First-principles data

Formula & Space group & System & Method & Electron affinity [eV] \\
\hline
SnGe5 & Imm2 & (010) surface, 6.2 Å film, hydrogen-capped & PBE+D3(BJ) & 3.73 \\
(110)-oriented ordered Mg$_{0.5}$Zn$_{0.5}$O surface & P4/mmm & 10.7 Å thick film & PBE & 3.40 \\